[HSE06 hybrid DFT] MnSn2O6 (P42/mnm): computed least direct gap = 2.98 eV
[r2SCAN+rVV10] AgZn2GaS4 (I-4): net magnetic moment = 0.00 μB per atom